Calculated properties

Task: estimate the MS1 result for a neutral Ra vacancy in Ra2ZnTeO6 [Fm-3m] (30-atom cell).
Answer: theoretical widest DOS gap near the Fermi level E$_F$ 0.783 eV and theoretical gap between the highest occupied and lowest unoccupied levels 0.000 eV

Task: estimate the HSE06 result for Ba$_2$SrCaSe$_3$S [P1].
Answer: unit-cell edge length a 8.926 Å, unit-cell parameter b 8.927 Å, unit-cell parameter c 8.942 Å, mass per unit volume 4.421 g/cm3, average distance from each atom to its closest neighbor 3.088 Å and average distance from Sr to its 6 nearest neighbors 3.106 Å

Task: estimate the MS1 result for a neutral Fe vacancy ($\mathrm{V_{Fe}}$) in Ra$_2$FeTaO$_6$ [Fm$\bar{3}$m] (pure-element reservoirs, 40-atom supercell) (remark: not the ground state; doubtful: it includes the strain energy of another functional's geometry).
Answer: defect formation enthalpy ΔH$_f$ 7.12 eV

Task: estimate the HSE06 result for the (010) surface of Ag3SF2 [Immm] (9.8 Å film) (remark: doubtful: it includes the strain energy of another functional's geometry).
Answer: surface energy γ 0.21 J m⁻²

Experiment gives undoped Al2O3 (α, R-3c) a band gap of 8.8 eV (direct).
Q: What does LDA+U give for Au replacing Al ($\mathrm{Au_{Al}}$) in alumina [Pbcn] (site fraction 1/16)?
A: The theoretical widest DOS gap near the Fermi level E$_F$ is 2.645 eV and the theoretical gap between the highest occupied and lowest unoccupied levels is 0.398 eV.

Q: What does EAM (force field) give for the (0 0 1) surface of TaNi$_6$Cu$_5$ [P2/m] (12.2 Å thick layer)?
A: The surface energy γ is 1.43 J m⁻².

Q: What does HSE06 give for Na2TlFeO4 [P2/m]?
A: The theoretical widest DOS gap near the Fermi level E$_F$ is 2.606 eV, the theoretical gap between the highest occupied and lowest unoccupied levels is 2.606 eV and the largest on-site spin moment is 4.192 Bohr magnetons.

Q: What does WC give for Sr$_3$CaGe$_2$O$_8$ [Amm2] (remark: doubtful: it includes the strain energy of another functional's geometry)?
A: The E$_{mix}$ (ref. Ca$_2$GeO$_4$ and Sr$_2$GeO$_4$, both I4/mmm) is 7.865 meV atom⁻¹.

Q: What does PBEsol give for the (10$\bar{1}$0) surface of Sc$_2$RhGa$_3$ [P6$_3$/mmc] (13.6 Å thick layer)?
A: The DOS near E$_F$ (about ±0.2 eV) is 0.562 states/eV per atom.

Q: What does r²SCAN give for the (1 1 0) Rb2NaRuF6 surface [Fm-3m] (6.0 Å film)?
A: The electron affinity is 3.25 eV.

Task: estimate the r²SCAN result for Li substituting for Ni in CuAl2-type Ta2Ni [I4/mcm] (25% Li).
Answer: DOS near E$_F$ (about ±0.4 eV) 0.915 states/eV per atom

Q: What does PBEsol give for the (1 1 0) surface of FrRbMnF$_6$ [F$\bar{4}$3m] (6.3 Å thick layer)?
A: The surface energy γ is 0.12 J m⁻².